Calculated properties

* VNb15 (space group No. 65), applied [001]–[100] shear of +2.25%: r2SCAN meta-GGA mean NN distance 2.798 Å, shortest V nearest-neighbour distance 2.763 Å, maximum distance from V to its first-shell neighbors 2.841 Å